DFT results

When an O atom (bonded to 3 In and 1 Ga; 3.70 Å from the defect) at interstitial H (charge -1; as a hydroxyl; nearest metals Ga at 2.4 Å, Ga at 2.5 Å, Ga at 2.7 Å, In at 2.8 Å and Ga at 2.9 Å) in amorphous InGaZnO₄ (a-InGaZnO₄) is calculated with DFT-r2SCAN (remark: not checked against measurements; a learned potential made the glass; it may ionize in a larger cell; metals trap two of the electrons, and in HSE06 such forms are almost never as stable as charge +1; without the cell's charged background, about 0.2 eV higher per unit of positive charge; with the core hole its sign may differ), the initial-state O 1s core-level binding energy shift relative to the O average in the defect-free film is 0.26 eV and the change in the atom's initial-state O 1s binding energy on introducing the defect is 0.06 eV.